Simulation summary

[PBE] Ga5AlP6 (#8): cell length a = 12.91 Å, unit-cell edge length b = 3.894 Å, unit-cell edge length c = 11.01 Å, mass per unit volume = 3.726 g/cm3, average nearest-neighbor distance ⟨dNN⟩ = 2.382 Å, angle between the a and c axes of the conventional cell = 115.2 degrees
[PBE+U] AgPd2CrO4 (#15): cell length a = 9.808 Å, unit-cell edge length b = 4.988 Å, unit-cell edge length c = 9.679 Å, angle between the a and c axes of the conventional cell = 115.0 degrees